{"formula": "Ba2Sr2PBr5", "sg": "Immm", "xc": "MACE-MPA-0+D3(BJ) (machine-learned potential)", "remark": "doubtful: the cell and its end members may not have kept one structure", "energy of mixing from Sr4PBr5 and Ba4PBr5 in the C2/m structure [meV/atom]": -23.43}